DFT results

formula; space group; method; ΔEf [eV per atom]
Bi4Se3Te3; P2/m; rev-vdW-DF2; -0.3